{"compound": "Y2Zr2O7", "space_group": "No. 227", "system": "neutral vacant Zr site, 44-atom cell, μi = μi(pure element)", "method": "rev-vdW-DF2", "remark": "doubtful: it includes the strain energy of another functional's geometry", "formation energy [eV]": 16.06}
{"compound": "β-TiCl3", "system": "neutral Ti self-interstitial, 24-atom simulation cell, Ti-rich chemical potentials", "method": "r2SCAN+rVV10", "remark": "doubtful: it includes the strain energy of another functional's geometry", "formation energy [eV]": -0.46}
{"compound": "Ga4Al3As7", "space_group": "No. 160", "system": "neutral Ga antisite on the As site (site 6 of 7), 56-atom cell, μi = μi(pure element)", "method": "GGA-PBEsol", "remark": "doubtful", "formation energy [eV]": 2.61}
{"compound": "bcc Mo", "system": "neutral H in an interstitial position, 32-atom cell, μi = μi(pure element)", "method": "MACE-MPA-0 (machine-learned potential)", "formation energy [eV]": 0.49}
{"compound": "ordered In0.5Ga0.5AlO3", "space_group": "No. 146", "system": "neutral In antisite on the Al site (site 1 of 2), 40-atom cell, μi = μi(pure element)", "method": "GGA-PBE", "remark": "doubtful", "formation energy [eV]": 4.35}
{"compound": "LiBeIrCu", "space_group": "No. 216", "system": "neutral Be antisite on the Ir site, 32-atom cell, μi = μi(pure element)", "method": "SevenNet-l3i5 (machine-learned potential)", "formation energy [eV]": 1.06}
{"compound": "ordered Hf0.5Zr0.5Si", "space_group": "No. 31", "system": "neutral vacant Hf site, 32-atom cell, μi = μi(pure element)", "method": "GGA-PBEsol", "formation energy [eV]": 3.84}
{"compound": "GeSi3", "space_group": "R-3m", "system": "neutral Ge vacancy, 32-atom cell, Ge-rich", "method": "MACE-MPA-0 (machine-learned potential)", "formation energy [eV]": 2.63}
{"compound": "NaH", "space_group": "I4/mmm", "system": "neutral Na vacancy, under +0.5% of biaxial strain in the (001) plane, 32-atom cell, H-rich", "method": "PBE+D3", "remark": "doubtful: it includes the strain energy of another functional's geometry", "formation energy [eV]": 2.77}
{"compound": "Ge2PbC3", "space_group": "No. 156", "system": "neutral Pb antisite on the Ge site (site 2 of 2), 24-atom cell, μi = μi(pure element)", "method": "PET-OMat-S (machine-learned potential)", "formation energy [eV]": 1.84}
{"compound": "GeSi2N4", "space_group": "No. 11", "system": "neutral Cu in an interstitial position, 28-atom cell, μi = μi(pure element)", "method": "vdW-DF-cx", "remark": "doubtful: it includes the strain energy of another functional's geometry", "formation energy [eV]": 3.56}
{"compound": "Cd2SnO4", "space_group": "Pbam", "system": "neutral Sn-on-Cd antisite, 28-atom cell, from the pure elements", "method": "PBEsol+D3(BJ)", "remark": "doubtful: it includes the strain energy of another functional's geometry", "formation energy [eV]": -0.23}
{"compound": "BaAgAs", "space_group": "No. 194", "system": "neutral vacant Ag site, 24-atom cell, μi = μi(pure element)", "method": "GGA-PBEsol", "formation energy [eV]": 0.64}
{"compound": "ZrGeSb", "space_group": "No. 129", "system": "neutral vacant Ge site, 24-atom cell, μi = μi(pure element)", "method": "GGA-PBEsol", "formation energy [eV]": 2.19}
{"compound": "ilmenite-type ZnSnO3", "space_group": "No. 148", "system": "neutral O self-interstitial, 40-atom cell, μi = μi(pure element)", "method": "SevenNet-l3i5 (machine-learned potential)", "formation energy [eV]": 2.15}
{"compound": "ordered Hf0.25Zr0.25Ti0.5O2", "space_group": "No. 21", "system": "neutral Hf antisite on the Ti site, 36-atom cell, μi = μi(pure element)", "method": "GGA-PBEsol", "remark": "doubtful", "formation energy [eV]": -1.19}
{"compound": "Li2AgAl", "space_group": "No. 216", "system": "neutral vacant Li site (next to 4 Ag and 4 Li), 32-atom cell, μi = μi(pure element)", "method": "GGA-PBEsol", "formation energy [eV]": 1.36}
{"compound": "monoclinic GaAlO3", "system": "neutral Al antisite on the Ga site, 30-atom cell, μi = μi(pure element)", "method": "GGA-PBE", "formation energy [eV]": -2.95}
{"compound": "KSrNbPO6", "space_group": "No. 216", "system": "neutral Sr antisite on the K site, 40-atom cell, μi = μi(pure element)", "method": "r²SCAN", "formation energy [eV]": -1.42}
{"compound": "GeSi2", "space_group": "No. 156", "system": "neutral vacant Si site (site 1 of 8), 48-atom simulation cell, Ge-rich chemical potentials", "method": "RPBE", "remark": "doubtful", "formation energy [eV]": 2.25}
{"compound": "chalcopyrite MgSiP2", "space_group": "I-42d", "system": "neutral Mg vacancy, 32-atom cell, from the pure elements", "method": "GGA-PBE", "formation energy [eV]": 3.72}
{"compound": "ordered Mg0.25Cd0.25Zn0.5O", "space_group": "No. 156", "system": "neutral Cd self-interstitial, 32-atom cell, μi = μi(pure element)", "method": "SevenNet-l3i5 (machine-learned potential)", "formation energy [eV]": 2.88}
{"compound": "LiGeNbO5", "space_group": "No. 62", "system": "neutral Li antisite on the Nb site, 32-atom cell, μi = μi(pure element)", "method": "GGA-PBEsol", "remark": "doubtful: it includes the strain energy of another functional's geometry", "formation energy [eV]": 12.30}
{"compound": "WO3", "space_group": "No. 113", "system": "neutral Li in an interstitial position, 32-atom simulation cell, W-rich chemical potentials", "method": "GGA-PBE", "formation energy [eV]": -2.37}
{"compound": "Rb2SnO2", "space_group": "No. 19", "system": "neutral vacant Rb site (4-fold site), 40-atom cell, μi = μi(pure element)", "method": "GGA-PBE", "formation energy [eV]": 2.20}
{"compound": "ordered ScIn0.5Ga0.5O3", "space_group": "No. 164", "system": "neutral vacant O site (next to 3 Ga and 1 Sc), 30-atom cell, μi = μi(pure element)", "method": "GGA-PBEsol", "formation energy [eV]": 3.85}
{"compound": "Ta3Nb2C5", "space_group": "C2/m", "system": "neutral Nb vacancy, 30-atom cell, from the pure elements", "method": "GGA-PBEsol", "formation energy [eV]": 4.37}
{"compound": "ordered GaP0.4As0.6", "space_group": "No. 8", "system": "neutral As antisite on the P site, 30-atom cell, μi = μi(pure element)", "method": "revTPSS", "remark": "doubtful: it includes the strain energy of another functional's geometry", "formation energy [eV]": 0.13}
{"compound": "BiSbSeTe2", "space_group": "No. 160", "system": "neutral Te self-interstitial, 35-atom cell, μi = μi(pure element)", "method": "optB86b-vdW", "remark": "doubtful: it includes the strain energy of another functional's geometry", "formation energy [eV]": 2.49}
{"compound": "ordered W0.5Mo0.5STe", "space_group": "No. 156", "system": "neutral W antisite on the S site (next to 3 Mo), 24-atom cell, μi = μi(pure element)", "method": "DFT-LDA", "remark": "doubtful: it includes the strain energy of another functional's geometry", "formation energy [eV]": 6.08}
{"compound": "HfSi2N4", "space_group": "No. 6", "system": "neutral vacant N site (site 8 of 8), 28-atom cell, μi = μi(pure element)", "method": "GGA-PBE", "remark": "doubtful: it includes the strain energy of another functional's geometry", "formation energy [eV]": 4.67}
{"compound": "rutile (TiO2)", "system": "neutral H in an interstitial position, 24-atom simulation cell, O-rich chemical potentials", "method": "DFT-LDA", "remark": "doubtful: it includes the strain energy of another functional's geometry", "formation energy [eV]": -0.28}